We ran r2SCAN on the (210) surface of Ta5GaSn2 (space group I4/mcm) and found that its surface energy γ is 2.10 J m-2. We ran r2SCAN on monoclinic NiFe2Se4 (space group No. 12) and found that its volume is 18.3 Å³/atom.